First-principles data

| compound | symmetry | system | functional | remark | surface energy [J/m²] |
|---|---|---|---|---|---|
| ordered W0.5Mo0.5O3 | #146 | (11-20) face | r2SCAN+U | - | 0.76 |
| In4Se3S2 | #12 | (20-1) face | r2SCAN+rVV10 | - | 0.36 |
| Ag2PdPtS4 | #65 | (010) face | r²SCAN | - | 0.45 |
| ordered In0.5Al0.5F2 | #9 | (11-2) face | r²SCAN | - | 0.39 |
| Ba4PdAs2 | #166 | (0001) face | r2SCAN+rVV10 | - | 0.43 |
| Ba6ThO8 | Fm-3m | (111) surface | r²SCAN | - | 0.68 |
| ordered Ga2Te1.75Se1.25 | #6 | (110) face | r2SCAN+rVV10 | - | 0.43 |
| Ca6Sn2NCl | #225 | (111) face | r²SCAN | - | 0.64 |
| HgGa2O4 | #227 | (100) face | r²SCAN | may be polar | 1.18 |
| HgGaAlGeP4 | #4 | (30-2) face | r²SCAN | - | 0.67 |
| Ca3Ta4N8 | #166 | (01-12) face | r²SCAN | - | 1.04 |
| CoZnIn2 | P42/mnm | (212) surface, no spin | r²SCAN | - | 1.15 |
| orthorhombic zinc tantalate | - | (001) face | r²SCAN | - | 1.28 |
| ordered Mg0.5Cd0.5I2 | #82 | (100) face | r²SCAN | may be polar | 0.47 |
| palladium dioxide | #62 | (100) face | r2SCAN+rVV10 | - | 1.09 |
| barium calcium tungstate | #87 | (110) face | r2SCAN+U | - | 1.06 |